hexagonal wurtzite AlN(0001) slab between the Ti-terminated (111) surfaces of two TiN electrodes shorted together, 8 cation planes thick, rock-salt TiN strained to fit the film, abrupt single-domain model, with 2/3 N added for each outermost cation at its top interface, polarized away from the top interface
functional: r2SCAN+rVV10
remark: not checked against measurements; an electrode reconstructed; sensitive to spin in the reference capacitor
shift of the top interface's electron barrier from the stoichiometric interface's: 1.01 eV

(001)-oriented polar orthorhombic Hf₀.₅Zr₀.₅O₂ film (space group Pca2_1) between two short-circuited RuAl(110) electrodes, 8 cation planes thick, ordered alloy, CsCl-type RuAl strained to the film, abrupt single-domain model, polarization referenced to cubic fluorite, 1/2 O added per outermost cation at the top interface, P pointing away from the top interface
functional: PBEsol on r2SCAN+rVV10 geometries
remark: not checked against measurements
shift of the top interface's electron barrier from the stoichiometric interface's: 0.01 eV

short-circuited Mo(110)/Hf₀.₅Zr₀.₅O₂(001)/Mo(110) capacitor with a polar Pca2_1 film, 8 cation planes thick, ordered alloy, bcc Mo strained to fit the film, single domain, polarization counted from cubic fluorite, with In in place of all the outermost cations and 1/2 O removed for each outermost cation at its top interface, polarized toward the top interface
functional: r2SCAN+rVV10
remark: not checked against measurements; an interface reacted
shift of the top interface's electron barrier from the stoichiometric interface's: 0.78 eV

a shorted capacitor of polar (Pca21) ZrO2 (001) between Ti-ended TiN(111) electrodes, 8 cation planes thick, rock-salt TiN strained to fit the film, abrupt single-domain model, polarization counted from cubic fluorite, with 1/2 O added for each outermost cation at its top interface, polarized toward the top interface
functional: RPBE on r2SCAN+rVV10 geometries
remark: not checked against measurements; a band edge is near the Fermi level in r2SCAN+rVV10, so carriers may spill into the film in the reference capacitor; electrons in the film probably pin an interface's barrier in the reference capacitor
shift of the top interface's electron barrier from the stoichiometric interface's: 0.08 eV

short-circuited W(110)/Hf₀.₅Zr₀.₅O₂(001)/W(110) capacitor with a polar Pca2_1 film, 8 cation planes thick, ordered, bcc W electrode strained to the film, abrupt single-domain, cubic fluorite reference for P, outermost cation plane at the top interface fully replaced by Nb, 1/2 O excess per outermost cation there, P oriented away from the top interface
functional: r2SCAN+rVV10
remark: not checked against measurements
shift of the top interface's electron barrier from the stoichiometric interface's: 0.14 eV

wurtzite AlN(0001) capacitor with short-circuited Pt(111) electrodes, 8 cation planes thick, fcc Pt strained to fit the film, abrupt single-domain model, with 1/3 N added for each outermost cation at its top interface, polarized toward the top interface
functional: RPBE on r2SCAN+rVV10 geometries
remark: not checked against measurements; an electrode reconstructed; an electrode reconstructed in the reference capacitor
shift of the top interface's electron barrier from the stoichiometric interface's: -0.40 eV

wurtzite Al₀.₆₇Sc₀.₃₃N(0001) capacitor with short-circuited W(110) electrodes, 8 cation planes thick, ordered alloy with zigzag chains of the rarer cation, bcc W strained to fit the film, abrupt single-domain model, with 1/3 N removed for each outermost cation at its top interface, polarized away from the top interface
functional: TASK on r2SCAN+rVV10 geometries
remark: not checked against measurements
shift of the top interface's electron barrier from the stoichiometric interface's: -0.05 eV

short-circuited TiN(111)/Hf₀.₅Zr₀.₅O₂(001)/TiN(111) capacitor with a polar Pca2_1 film and Ti-terminated electrodes, 8 cation planes thick, ordered alloy, rock-salt TiN strained to fit the film, single domain, polarization counted from cubic fluorite, with Al in place of all the outermost cations and 1/2 O removed for each outermost cation at its top interface, polarized away from the top interface
functional: LDA on r2SCAN+rVV10 geometries
remark: not checked against measurements; the film became distorted at an interface; the reference film became distorted at an interface
shift of the top interface's electron barrier from the stoichiometric interface's: 0.54 eV

short-circuited IrO₂(100)/Hf₀.₅Zr₀.₅O₂(001)/IrO₂(100) capacitor with a polar Pca2_1 film and O-terminated electrodes, 8 cation planes thick, ordered alloy, rutile IrO2 strained to fit the film, abrupt single-domain model, polarization counted from cubic fluorite, with 1 O added for each outermost cation at its top interface, polarized away from the top interface
functional: PBEsol on r2SCAN+rVV10 geometries
remark: not checked against measurements; the film became distorted at an interface; the reference film became distorted at an interface
shift of the top interface's electron barrier from the stoichiometric interface's: 0.25 eV

short-circuited Pt/o-Hf₀.₅Zr₀.₅O₂/Pt heterostructure (polar Pca2_1 phase, all layers (111)-oriented), 6 cation planes thick, ordered alloy, fcc Pt strained to fit the film, abrupt single-domain model, polarization counted from cubic fluorite, with Y in place of all the outermost cations and 1/2 O removed for each outermost cation at its top interface, polarized toward the top interface
functional: r2SCAN+rVV10
remark: not checked against measurements; an electrode reconstructed; an electrode reconstructed in the reference capacitor
shift of the top interface's electron barrier from the stoichiometric interface's: 0.30 eV

a shorted capacitor of polar (Pca21) HfO2 (001) between W(110) electrodes, 8 cation planes thick, bcc W strained to fit the film, abrupt single-domain model, polarization counted from cubic fluorite, with 1 O removed for each outermost cation at its top interface, polarized away from the top interface
functional: LDA on r2SCAN+rVV10 geometries
remark: not checked against measurements
shift of the top interface's electron barrier from the stoichiometric interface's: -0.15 eV

short-circuited Mo(110)/HfO₂(001)/Mo(110) capacitor with a polar Pca2_1 film, 8 cation planes thick, bcc Mo strained to fit the film, abrupt single-domain model, polarization counted from cubic fluorite, with 1/2 O added and 1/2 H added for each outermost cation at its top interface, polarized toward the top interface
functional: TASK on r2SCAN+rVV10 geometries
remark: not checked against measurements
shift of the top interface's electron barrier from the stoichiometric interface's: -0.70 eV

short-circuited RuO₂(100)/Hf₀.₅Zr₀.₅O₂(001)/RuO₂(100) capacitor with a polar Pca2_1 film and O-terminated electrodes, 8 cation planes thick, ordered alloy, rutile RuO2 strained to fit the film, abrupt single-domain model, polarization counted from cubic fluorite, with 1 O added for each outermost cation at its top interface, polarized toward the top interface
functional: PBEsol on r2SCAN+rVV10 geometries
remark: not checked against measurements; carriers spilled into the film in r2SCAN+rVV10, so barriers and fields reflect a pinned band edge, not the interface; sensitive to spin in the reference capacitor; the reference film became distorted at an interface
shift of the top interface's electron barrier from the stoichiometric interface's: 2.79 eV

short-circuited Ru(0001)/Hf₀.₅Zr₀.₅O₂(111)/Ru(0001) capacitor with a polar Pca2_1 film, 6 cation planes thick, ordered alloy, hcp Ru strained to fit the film, abrupt single-domain model, polarization counted from cubic fluorite, with Zr in place of all the outermost cations at its top interface, polarized away from the top interface
functional: LDA on r2SCAN+rVV10 geometries
remark: not checked against measurements
shift of the top interface's electron barrier from the stoichiometric interface's: 0.02 eV

short-circuited Rh/o-Hf₀.₅Zr₀.₅O₂/Rh heterostructure (polar Pca2_1 phase, all layers (111)-oriented), 6 cation planes thick, ordered alloy, fcc Rh strained to fit the film, abrupt single-domain model, polarization counted from cubic fluorite, with 1/2 O added for each outermost cation at its top interface, polarized away from the top interface
functional: TASK on r2SCAN+rVV10 geometries
remark: not checked against measurements
shift of the top interface's electron barrier from the stoichiometric interface's: 0.67 eV